DFT results

| compound | symmetry | case | method | remark | result |
|---|---|---|---|---|---|
| AlAsSe | Pm, No. 6 | - | r2SCAN+rVV10 | - | net spin moment 0.00 Bohr magnetons per atom |
| Sc2Os | Pnma, No. 62 | helium interstitial | r2SCAN | - | He binding energy (one added atom) -2.19 eV; lattice volume expansion due to a single helium interstitial 6.4 Å^3; He-induced change in net cell magnetic moment (one atom added) 0.00 μB |
| Na4GeTe4 | P-421c, No. 114 | neutral germanium vacancy defect, Ge-rich limit | r2SCAN+rVV10 | - | E_f 2.13 eV |
| Mg3Mo3O8 | P21, No. 4 | - | r2SCAN+U | - | K0 150 GPa |
| La3Si2O | C2/c, No. 15 | - | r2SCAN | - | particle elongation (Gibbs–Wulff construction) 1.05; flatness of the equilibrium crystal habit 1.14; area fraction of the dominant facet family in the Wulff shape 26 %; average surface energy γ_avg of the Wulff particle 0.80 J/m^2; formation energy E_f of 5 nm NPs -1.346 eV atom⁻¹; Wadell sphericity of the Wulff polyhedron 0.95 |
| Ti8C3N4 | P4332, No. 212 | - | r2SCAN | - | E_f -1.53 eV atom⁻¹ |
| Ti8Nb3SbO26 | P2/m, No. 10 | - | r2SCAN | - | net spin moment 0.00 Bohr magnetons per atom |
| Hf5CO8 | P-3m1 | - | r2SCAN | - | K0 260 GPa |
| CuAlF6 | R-3, No. 148 | - | r2SCAN+rVV10 | - | theoretical density 4.10 g/cm^3; energy relative to competing phases 35 meV/atom; cohesive energy Ec 4.42 eV atom⁻¹ |
| Cs4Rb6K4Si4Te3F24 (0001) | R-3m, No. 166 | - | r2SCAN | about 0.5 eV more on a face of like energy | semilocal IP 2.67 eV; χ (semilocal DFT) 0.12 eV |
| CsMgBeClF4 | R3m | - | HSE06 | - | E_f -3.11 eV atom⁻¹ |
| Na3CuNb2Sb2O12 | P-1 | - | r2SCAN | - | theoretical density 4.90 g/cm^3; energy relative to competing phases 31 meV/atom; cohesive energy Ec 5.06 eV atom⁻¹ |